Task: estimate the PBEsol result for rock-salt AlN.
Answer: transverse speed of sound in a polycrystal 7.452 km/s and elastic Debye temperature 1206 K
In the lab, AlN (P63mc) shows a transverse speed of sound of 6280 m/s (ceramic). In the lab, AlN (wurtzite, P63mc) shows a Debye temperature of 950 K (0 K, calorimetric).